Calculated properties

Task: estimate the SOGGA result for Zn₃MgS₃Se (space group R3m, No. 160).
Answer: formation energy -0.9 eV per atom

Q: What does r²SCAN give for Zn₂CdMgTe₂S₂ (space group Cm, No. 8)?
A: The theoretical band gap is 1.7 eV.

Q: What does HSE06 give for RuCu₂Br₆ (space group R3̄, No. 148)?
A: The net magnetic moment is 0.2 μB per atom.

Q: What does r2SCAN+SOC give for AlGa₂PSb₂ (space group P3m1, No. 156) (+0.75% [11̄00] uniaxial strain)?
A: The density of states within about 0.2 eV of the Fermi level is 0.025 states/eV per atom.